Simulation summary

According to hybrid DFT (HSE06), substitutional Mn on the Al site (Mn(Al)) in AlN (charge -1, spin 5/2, about C3v symmetry, nucleus: Al with 4 N at 1.89 Å, 4.99 Å from the atom with the most spin) (remark: the isotropic part lacks core polarization) has a smallest-magnitude principal component of A(²⁷Al) of 1.04 MHz, an intermediate-magnitude principal value of the ²⁷Al hyperfine tensor of 1.04 MHz and an aluminum-27 A-tensor principal value with the largest magnitude of 1.79 MHz.

At the hybrid DFT (HSE06) level, the La–C complex (La(Al)–C(Al)) in alpha-Al₂O₃ in R3̄c, rhombohedral (charge -2, spin 1/2, about C1 symmetry, nucleus: Al with 3 O at 1.80 to 1.88 Å and 1 C at 2.11 Å, 2.11 Å from the atom with the most spin) (remark: the isotropic part lacks core polarization) shows a smallest-magnitude principal component of A(²⁷Al) of 22.6 MHz, an intermediate-magnitude principal value of the ²⁷Al hyperfine tensor of 23.1 MHz and an aluminum-27 A-tensor principal value with the largest magnitude of 34.4 MHz.

According to hybrid DFT (HSE06), the Ca–Al complex (Ca(Ga)–Al(Ga)) in beta-Ga₂O₃ (charge 0, spin 1/2, on the Ga site with 6 O at a mean 2.00 Å and the Ga site with 6 O at a mean 2.00 Å, about C1 symmetry, nucleus: Al with 6 O at 1.88 to 1.96 Å, part of the defect, 1.96 Å from the atom with the most spin) (remark: the isotropic part lacks core polarization) has a smallest-magnitude principal component of A(²⁷Al) of -14.2 MHz, an intermediate-magnitude principal value of the ²⁷Al hyperfine tensor of -17.7 MHz and an aluminum-27 A-tensor principal value with the largest magnitude of -17.9 MHz.